Computed values

Al2N (Pc)
functional: DFT (r2SCAN)
formation energy: -1.04 eV/atom